- Li3 O8 V4 in C2/m: r2SCAN+U net magnetization 0.00 μB per atom
- Mg1 Ni1 P1 in P-6m2: DFT (r2SCAN) formation enthalpy -0.62 eV atom⁻¹